| compound | system | method | remark | avg. NN bond length at the Si atom [angstrom] | minimum nearest-neighbor bond length d_min of Si [angstrom] | longest bond length around Si [angstrom] | Si off-center displacement [angstrom] | average distance from the original host atom to its nearest neighbors before substitution [angstrom] |
|---|---|---|---|---|---|---|---|---|
| InGaZnO4 (R3m) with Si on 4% of the Ga sites (4.9×10²⁰ cm⁻³) | crystal with Ga and Zn in separate layers, periodic array of neutral dopants, at the undoped r2SCAN lattice, site symmetry 3m | r2SCAN | not checked against measurements | 1.755 | 1.713 | 1.835 | 0.03 | 1.932 |
| P6_3mc InN with a substitutional Si_In concentration of 8.9×10²⁰ cm⁻³ (2.78% of In sites) | neutral impurities periodically arranged on sites of 3m symmetry, cell dimensions from r2SCAN for the undoped crystal | r2SCAN | not checked against measurements | 1.813 | 1.805 | 1.816 | 0.01 | 2.163 |